{"formula": "MnLi3Na3Cl8", "sg": "R-3m, rhombohedral", "xc": "r2SCAN+U", "electron density-of-states effective mass [m0]": 10, "300 K effective density of conduction-band states N_C [per cm³]": 8e+20, "spacing of the two lowest conduction bands in the spin channel of the CBM [eV]": 0.00, "effective hole mass [m0]": 2.9, "m*_DOS,h [m0]": 3.8, "hole effective density of states (Nv) at 300 K [per cm³]": 1.9e+20}
{"formula": "BaSrZn2O2Se2", "sg": "P3m1", "xc": "DFT (r2SCAN)", "electron density-of-states effective mass [m0]": 0.25, "300 K effective density of conduction-band states N_C [per cm³]": 3.1e+18, "CB1–CB2 separation [eV]": 0.29, "effective hole mass [m0]": 1.0, "m*_DOS,h [m0]": 1.8, "hole effective density of states (Nv) at 300 K [per cm³]": 6.2e+19}
{"formula": "BiScF6", "sg": "R-3", "xc": "DFT (r2SCAN)", "electron density-of-states effective mass [m0]": 2.3, "300 K effective density of conduction-band states N_C [per cm³]": 9e+19, "CB1–CB2 separation [eV]": 0.11, "effective hole mass [m0]": 1.4, "m*_DOS,h [m0]": 1.4, "hole effective density of states (Nv) at 300 K [per cm³]": 4.4e+19}
{"formula": "PdLi2Rb3F9", "sg": "P-3m1, trigonal", "xc": "DFT (r2SCAN)", "electron density-of-states effective mass [m0]": 11, "300 K effective density of conduction-band states N_C [per cm³]": 8.6e+20, "CB1–CB2 separation [eV]": 0.03, "effective hole mass [m0]": 5.5, "m*_DOS,h [m0]": 8.2, "hole effective density of states (Nv) at 300 K [per cm³]": 5.9e+20}
{"formula": "ordered Hf0.5Ti0.5IrSb", "sg": "Pm, monoclinic", "xc": "DFT (r2SCAN)", "electron density-of-states effective mass [m0]": 0.75, "300 K effective density of conduction-band states N_C [per cm³]": 1.6e+19, "CB1–CB2 separation [eV]": 0.10, "effective hole mass [m0]": 0.72, "m*_DOS,h [m0]": 2.6, "hole effective density of states (Nv) at 300 K [per cm³]": 1e+20}
{"formula": "magnesium carbodiimide (MgCN2)", "sg": "R-3m, rhombohedral", "xc": "DFT (r2SCAN)", "electron density-of-states effective mass [m0]": 2.2, "300 K effective density of conduction-band states N_C [per cm³]": 8.4e+19, "CB1–CB2 separation [eV]": 3.02, "effective hole mass [m0]": 1.6, "m*_DOS,h [m0]": 3.2, "hole effective density of states (Nv) at 300 K [per cm³]": 1.5e+20}
{"formula": "Mg30CrVO32", "sg": "P4/mmm", "xc": "r2SCAN+U", "electron density-of-states effective mass [m0]": 1.7, "300 K effective density of conduction-band states N_C [per cm³]": 5.7e+19, "spacing of the two lowest conduction bands in the spin channel of the CBM [eV]": 0.38, "energy of the opposite-spin conduction band minimum above the CBM [eV]": 0.34, "effective hole mass [m0]": 39, "m*_DOS,h [m0]": 7.8}
{"formula": "TlNiRuCl6", "sg": "P312", "xc": "r2SCAN+U+rVV10", "electron density-of-states effective mass [m0]": 5.1, "300 K effective density of conduction-band states N_C [per cm³]": 2.9e+20, "spacing of the two lowest conduction bands in the spin channel of the CBM [eV]": 1.23, "effective hole mass [m0]": 9.5, "m*_DOS,h [m0]": 9.7, "hole effective density of states (Nv) at 300 K [per cm³]": 7.5e+20}
{"formula": "HfCl4", "sg": "C2/c", "xc": "r2SCAN+rVV10", "electron density-of-states effective mass [m0]": 4.1, "300 K effective density of conduction-band states N_C [per cm³]": 2.1e+20, "CB1–CB2 separation [eV]": 0.00, "effective hole mass [m0]": 2.4, "m*_DOS,h [m0]": 2.9, "hole effective density of states (Nv) at 300 K [per cm³]": 1.2e+20}
{"formula": "elemental selenium (Se)", "sg": "C2221, orthorhombic", "xc": "r2SCAN+rVV10", "electron density-of-states effective mass [m0]": 2.3, "300 K effective density of conduction-band states N_C [per cm³]": 8.5e+19, "CB1–CB2 separation [eV]": 0.04, "effective hole mass [m0]": 0.92, "m*_DOS,h [m0]": 2.2, "hole effective density of states (Nv) at 300 K [per cm³]": 8.1e+19, "expt.": "Se (trigonal, P3121): hole mass = 1.4 m_e (density-of-states)"}
{"formula": "C14H12BBrN2O2", "sg": "C2/m", "xc": "r2SCAN+rVV10", "electron density-of-states effective mass [m0]": 14, "300 K effective density of conduction-band states N_C [per cm³]": 1.3e+21, "CB1–CB2 separation [eV]": 0.49, "effective hole mass [m0]": 5.0, "m*_DOS,h [m0]": 8.3, "hole effective density of states (Nv) at 300 K [per cm³]": 6e+20}
{"formula": "TiLi2Rb2S4", "sg": "P42/mcm, tetragonal", "xc": "r2SCAN+rVV10", "electron density-of-states effective mass [m0]": 2.2, "300 K effective density of conduction-band states N_C [per cm³]": 8.4e+19, "CB1–CB2 separation [eV]": 0.00, "effective hole mass [m0]": 1.3, "m*_DOS,h [m0]": 2.1, "hole effective density of states (Nv) at 300 K [per cm³]": 7.7e+19}